Calculated properties

## Co4Zn (space group I4/m), at 16 GPa
LDA results
DOS within ~0.2 eV of EF: 1.272 states/eV per atom
degree of spin polarisation around EF: -62.95 %
highest spin moment of any atom: 1.331 μ_B

## PtTe2 (space group I4/mmm)
LDA (VWN) results
DOS within ~0.2 eV of EF: 0.692 states/eV per atom

## RbNaTiO3 (space group Cmcm)
PBEsol+DMFT results
largest local d moment surviving at long times in the paramagnet: 0.024 μ_B
maximum instantaneous local moment of a d shell: 1.208 μ_B

## Y6SnGeC2 (space group Fm-3m)
GAM results
formation energy per atom: -0.2 eV atom⁻¹